Within r2SCAN-D4//ωB97X-D3(BJ), gaseous CrO2(OiPr)2 (name: diisopropoxodioxochromium) (remark: not checked against measurements; the double hybrid and the other functionals disagree; the ion is at best metastable) is found to have an AIE of 9.31 eV.
Within ωB97M-V//ωB97X-D3(BJ), gaseous Sb(OH)(OiPr) (name: hydroxo(isopropoxo)antimony) (remark: not checked against measurements) is found to have an AIE of 7.01 eV.
gaseous AsCl2(OiPr) (name: dichloro(isopropoxy)arsine) was studied in PBE0-D3(BJ)//ωB97X-D3(BJ) (remark: not checked against measurements; the ion is at best metastable), where its AIE equals 9.58 eV.
Within ωB97M-V//ωB97X-D3(BJ), gaseous Ni(allyl)(hfac) (name: (allyl)(hexafluoroacetylacetonato)nickel) (remark: not checked against measurements) is found to have an IE_ad (rearranged cation structure) of 8.25 eV, an EA_v of 0.89 eV, an adiabatic electron affinity (AEA) of 1.37 eV and a vertical detachment energy of the anion of 1.69 eV.
gaseous Sc(tBu)2 (name: bis(tert-butyl)scandium) was studied in ωB97M-V//ωB97X-D3(BJ) (remark: not checked against measurements), where its IE_ad (rearranged cation structure) equals 4.79 eV.
Within ωB97M-V//ωB97X-D3(BJ), gaseous La(NH2)(NEtMe) (name: amido(ethylmethylamido)lanthanum) (remark: not checked against measurements) is found to have an AIE of 4.58 eV.
Within ωB97M-V//ωB97X-D3(BJ), gaseous SbMe(OiPr) (name: isopropoxo(methyl)antimony) (remark: not checked against measurements) is found to have an AIE of 7.04 eV.